* ZnRbPS4 (space group P21/m): r2SCAN+rVV10 shifted to the HSE06 gap onset of direct absorption at 1 per μm 3.88 eV, calculated onset above band gap 0.68 eV, onset of direct absorption at 10 per μm 4.79 eV, direct absorption at 589 nm 0.00 per μm, efficiency of an ideal solar cell 0.5 μm thick by direct absorption 0.4 %
* Al2BaSiS6 (space group P1): r2SCAN shifted to the HSE06 gap onset of direct absorption at 1 per μm 4.30 eV, calculated onset above band gap 0.47 eV, onset of direct absorption at 10 per μm 4.89 eV, direct absorption at 589 nm 0.00 per μm, efficiency of an ideal solar cell 0.5 μm thick by direct absorption 0.0 %
* TlK3Cs2F6 (space group C2/m): r2SCAN shifted to the HSE06 gap onset of direct absorption at 1 per μm 5.39 eV, calculated onset above band gap 0.02 eV, onset of direct absorption at 10 per μm 5.39 eV, direct absorption at 589 nm 0.00 per μm, efficiency of an ideal solar cell 0.5 μm thick by direct absorption 0.0 %
* UCaBa2O6 (space group P21/c): r2SCAN shifted to the HSE06 gap onset of direct absorption at 1 per μm 4.81 eV, calculated onset above band gap 0.68 eV, onset of direct absorption at 10 per μm 5.08 eV, direct absorption at 589 nm 0.00 per μm, efficiency of an ideal solar cell 0.5 μm thick by direct absorption 0.0 %
* C10H6CaN4O4 (space group I41/amd): r2SCAN+rVV10 shifted to the HSE06 gap onset of direct absorption at 1 per μm 4.83 eV, calculated onset above band gap 0.21 eV, onset of direct absorption at 10 per μm 5.38 eV, direct absorption at 589 nm 0.00 per μm, efficiency of an ideal solar cell 0.5 μm thick by direct absorption 0.0 %
* C2H5ClN6PbS (space group P21/c): r2SCAN+rVV10 shifted to the HSE06 gap onset of direct absorption at 1 per μm 4.17 eV, calculated onset above band gap 0.04 eV, onset of direct absorption at 10 per μm 4.34 eV, direct absorption at 589 nm 0.00 per μm, efficiency of an ideal solar cell 0.5 μm thick by direct absorption 0.0 %
* CdMg2Rb3Cl9 (space group P-3m1): r2SCAN+rVV10 shifted to the HSE06 gap onset of direct absorption at 1 per μm 5.22 eV, calculated onset above band gap 0.43 eV, onset of direct absorption at 10 per μm 6.39 eV, direct absorption at 589 nm 0.00 per μm, efficiency of an ideal solar cell 0.5 μm thick by direct absorption 0.0 %
* zirconium oxysulfate (space group Pnma): r2SCAN shifted to the HSE06 gap onset of direct absorption at 1 per μm 5.40 eV, calculated onset above band gap 0.02 eV, onset of direct absorption at 10 per μm 5.44 eV, direct absorption at 589 nm 0.00 per μm, efficiency of an ideal solar cell 0.5 μm thick by direct absorption 0.0 %
* Ca2Cs2Si3O9 (space group Pc): r2SCAN shifted to the HSE06 gap onset of direct absorption at 1 per μm 6.69 eV, calculated onset above band gap 0.69 eV, onset of direct absorption at 10 per μm 7.58 eV, direct absorption at 589 nm 0.00 per μm, efficiency of an ideal solar cell 0.5 μm thick by direct absorption 0.0 %
* SrLiBrCl2 (space group P21/m): r2SCAN+rVV10 shifted to the HSE06 gap onset of direct absorption at 1 per μm 6.60 eV, calculated onset above band gap 0.22 eV, onset of direct absorption at 10 per μm 6.96 eV, direct absorption at 589 nm 0.00 per μm, efficiency of an ideal solar cell 0.5 μm thick by direct absorption 0.0 %
* Tl2GeTeO6 (space group R3): r2SCAN+rVV10 shifted to the HSE06 gap onset of direct absorption at 1 per μm 3.30 eV, calculated onset above band gap 0.11 eV, onset of direct absorption at 10 per μm 3.89 eV, direct absorption at 589 nm 0.00 per μm, efficiency of an ideal solar cell 0.5 μm thick by direct absorption 2.1 %
* NaK2PO4 (space group I-4): r2SCAN shifted to the HSE06 gap onset of direct absorption at 1 per μm 7.18 eV, calculated onset above band gap 1.26 eV, onset of direct absorption at 10 per μm 7.67 eV, direct absorption at 589 nm 0.00 per μm, efficiency of an ideal solar cell 0.5 μm thick by direct absorption 0.0 %
* C10H11ClN2O2S (space group P-1): r2SCAN+rVV10 shifted to the HSE06 gap onset of direct absorption at 1 per μm 3.88 eV, calculated onset above band gap 0.01 eV, onset of direct absorption at 10 per μm 3.89 eV, direct absorption at 589 nm 0.00 per μm, efficiency of an ideal solar cell 0.5 μm thick by direct absorption 0.1 %
* MgCuCsF6 (space group Imma): r2SCAN shifted to the HSE06 gap onset of direct absorption at 1 per μm 3.64 eV, calculated onset above band gap 0.04 eV, onset of direct absorption at 10 per μm 3.96 eV, direct absorption at 589 nm 0.00 per μm, efficiency of an ideal solar cell 0.5 μm thick by direct absorption 0.6 %
* OsCs3H7 (space group Fmm2): r2SCAN shifted to the HSE06 gap onset of direct absorption at 1 per μm 3.75 eV, calculated onset above band gap 0.37 eV, onset of direct absorption at 10 per μm 3.99 eV, direct absorption at 589 nm 0.00 per μm, efficiency of an ideal solar cell 0.5 μm thick by direct absorption 0.5 %
* NaBrO4·H2O (space group C2/c): r2SCAN shifted to the HSE06 gap onset of direct absorption at 1 per μm 6.14 eV, calculated onset above band gap 0.47 eV, onset of direct absorption at 10 per μm 6.93 eV, direct absorption at 589 nm 0.00 per μm, efficiency of an ideal solar cell 0.5 μm thick by direct absorption 0.0 %
* NiMgP2O7 (space group P21/c): r2SCAN+U shifted to the HSE06 gap onset of direct absorption at 1 per μm 5.83 eV, calculated onset above band gap 0.07 eV, onset of direct absorption at 10 per μm 6.56 eV, direct absorption at 589 nm 0.00 per μm, efficiency of an ideal solar cell 0.5 μm thick by direct absorption 0.0 %
* C5H5O3N (space group P-1): r2SCAN+rVV10 shifted to the HSE06 gap onset of direct absorption at 1 per μm 4.70 eV, calculated onset above band gap 0.14 eV, onset of direct absorption at 10 per μm 4.75 eV, direct absorption at 589 nm 0.00 per μm, efficiency of an ideal solar cell 0.5 μm thick by direct absorption 0.0 %
* NaH2PO4 (space group P21/c): r2SCAN shifted to the HSE06 gap onset of direct absorption at 1 per μm 8.18 eV, calculated onset above band gap 0.91 eV, onset of direct absorption at 10 per μm 9.04 eV, direct absorption at 589 nm 0.00 per μm, efficiency of an ideal solar cell 0.5 μm thick by direct absorption 0.0 %
* TlNaTeCl6 (space group P-31c): r2SCAN+rVV10 shifted to the HSE06 gap onset of direct absorption at 1 per μm 3.10 eV, calculated onset above band gap 0.02 eV, onset of direct absorption at 10 per μm 3.46 eV, direct absorption at 589 nm 0.00 per μm, efficiency of an ideal solar cell 0.5 μm thick by direct absorption 3.4 %
* lead(II) metasilicate (space group P2/c): r2SCAN shifted to the HSE06 gap onset of direct absorption at 1 per μm 4.64 eV, calculated onset above band gap 0.41 eV, onset of direct absorption at 10 per μm 5.17 eV, direct absorption at 589 nm 0.00 per μm, efficiency of an ideal solar cell 0.5 μm thick by direct absorption 0.0 %
* C7H8AgN3O4 (space group P-1): r2SCAN+rVV10 shifted to the HSE06 gap onset of direct absorption at 1 per μm 4.10 eV, calculated onset above band gap 0.08 eV, onset of direct absorption at 10 per μm 4.12 eV, direct absorption at 589 nm 0.00 per μm, efficiency of an ideal solar cell 0.5 μm thick by direct absorption 0.0 %
* C8H12O5 (space group P-1): r2SCAN+rVV10 shifted to the HSE06 gap onset of direct absorption at 1 per μm 4.46 eV, calculated onset above band gap 0.03 eV, onset of direct absorption at 10 per μm 4.61 eV, direct absorption at 589 nm 0.00 per μm, efficiency of an ideal solar cell 0.5 μm thick by direct absorption 0.0 %
* NaCo2FeF8 (space group Cmmm): r2SCAN+U shifted to the HSE06 gap onset of direct absorption at 1 per μm 2.99 eV, calculated onset above band gap 0.12 eV, onset of direct absorption at 10 per μm 3.76 eV, direct absorption at 589 nm 0.00 per μm, efficiency of an ideal solar cell 0.5 μm thick by direct absorption 2.1 %
* NpKCl5 (space group C2/c): r2SCAN+rVV10 shifted to the HSE06 gap onset of direct absorption at 1 per μm 3.77 eV, calculated onset above band gap 0.44 eV, onset of direct absorption at 10 per μm 4.57 eV, direct absorption at 589 nm 0.00 per μm, efficiency of an ideal solar cell 0.5 μm thick by direct absorption 0.5 %
* Ga3KBr8 (space group C2/m): r2SCAN+rVV10 shifted to the HSE06 gap onset of direct absorption at 1 per μm 4.10 eV, calculated onset above band gap 0.04 eV, onset of direct absorption at 10 per μm 4.25 eV, direct absorption at 589 nm 0.00 per μm, efficiency of an ideal solar cell 0.5 μm thick by direct absorption 0.0 %
* SrPbCN2Cl2 (space group Cm): r2SCAN shifted to the HSE06 gap + spin-orbit coupling onset of direct absorption at 1 per μm 3.52 eV, calculated onset above band gap 0.05 eV, onset of direct absorption at 10 per μm 4.11 eV, direct absorption at 589 nm 0.00 per μm, efficiency of an ideal solar cell 0.5 μm thick by direct absorption 1.1 %
* RbCsC2 (space group Pnma): r2SCAN shifted to the HSE06 gap onset of direct absorption at 1 per μm 4.90 eV, calculated onset above band gap 0.24 eV, onset of direct absorption at 10 per μm 5.44 eV, direct absorption at 589 nm 0.00 per μm, efficiency of an ideal solar cell 0.5 μm thick by direct absorption 0.0 %
* CuGeF6 (space group P-1): r2SCAN shifted to the HSE06 gap onset of direct absorption at 1 per μm 4.84 eV, calculated onset above band gap 0.08 eV, onset of direct absorption at 10 per μm 4.84 eV, direct absorption at 589 nm 0.00 per μm, efficiency of an ideal solar cell 0.5 μm thick by direct absorption 0.0 %
* PbCu(SO4)(OH)2 (space group P21/m): r2SCAN+rVV10 shifted to the HSE06 gap onset of direct absorption at 1 per μm 5.47 eV, calculated onset above band gap 1.62 eV, onset of direct absorption at 10 per μm 7.12 eV, direct absorption at 589 nm 0.00 per μm, efficiency of an ideal solar cell 0.5 μm thick by direct absorption 0.0 %
* CoAsO4 (space group C2/m): r2SCAN+U+rVV10 shifted to the HSE06 gap onset of direct absorption at 1 per μm 4.57 eV, calculated onset above band gap 0.35 eV, onset of direct absorption at 10 per μm 4.62 eV, direct absorption at 589 nm 0.00 per μm, efficiency of an ideal solar cell 0.5 μm thick by direct absorption 0.0 %
* YbWN3 (space group C2/c): r2SCAN shifted to the HSE06 gap onset of direct absorption at 1 per μm 2.92 eV, calculated onset above band gap 0.08 eV, onset of direct absorption at 10 per μm 3.02 eV, direct absorption at 589 nm 0.00 per μm, efficiency of an ideal solar cell 0.5 μm thick by direct absorption 5.4 %